Computed values

Compound; Space group; Case; Theory; Remark; Energy of the cheapest swap of two unlike atoms [eV]
KTaSe2 (potassium tantalum selenide); P6_3/mmc, hexagonal; elements: metals; r2SCAN+rVV10; -; 6.83
cubic Laves phase YAl2; -; elements: metals; DFT-PBEsol; -; 3.28
BaAl4 intermetallic; I4/mmm, tetragonal; elements: metals; DFT-r2SCAN; another defect is cheaper; 4.18
Sn2Te5 (tin telluride); C2/m, monoclinic; -; r2SCAN+rVV10; -; 0.75
MnRh5Al2; P4/mmm; elements: metals; DFT-r2SCAN; -; -0.42
Nb3Ge2 (niobium germanide); P4/mbm, tetragonal; elements: metals; DFT-r2SCAN; -; 3.36
Na2CuSbS4; I-4, tetragonal; elements: metals; DFT-HSE06; -; 0.46
NaInTe2; I4/mcm; elements: metals; r2SCAN+rVV10; -; 1.98